{"compound": "PtNiGeSi", "space_group": "Pmn2₁", "system": "[001] axis strained uniaxially by +1.6%", "method": "GGA-PBEsol", "theoretical band gap [eV]": 0.00}
{"compound": "tungsten disulfide (WS₂)", "space_group": "P6₃/mmc", "system": "+1.5% uniaxial deformation along [11̄00], cell otherwise fixed", "method": "PBE+D3(BJ)", "static dielectric constant": 11.7}